Computed values

formula  space group  functional  compression modulus [GPa]  expt.
Au1 Hf3  #223  DFT-r2SCAN  136  -
TlGe3TaO9  P-6c2  DFT-r2SCAN  76  -
B4 Ca1 Cr3 O12  #155  r2SCAN+U  182  -
NiIr3Ga4  I4/mmm  DFT-r2SCAN  212  -
Ag2 S4 Sn1 Ti1  #31  DFT-r2SCAN  40  -
Al8 Co2 Nd1  #55  DFT-r2SCAN  112  -
Ag2 Al9 Y3  #71  DFT-r2SCAN  86  -
Cu1 Fe4 Ni1 O8  #12  r2SCAN+U  193  -
Mn11 O21 Ta4  #165  r2SCAN+U  154  -
ZnSiO₃ (zinc metasilicate)  #61  DFT-r2SCAN  65  ZnSiO3 (ilmenite): bulk modulus = 216 GPa (K' assumed 4, static compression XRD)
In3S4  Fd-3m  DFT-r2SCAN  62  -
Y₂CdS₄ thiospinel  -  r2SCAN+rVV10  70  -
BaCaMgIn  F-43m  DFT-r2SCAN  26  -
CaCd2  P63/mmc  DFT-r2SCAN  47  -
Cu3 In1 O6  #65  DFT-r2SCAN  190  -
C₈H₁₀N₄O₅  #2  r2SCAN+rVV10  20  -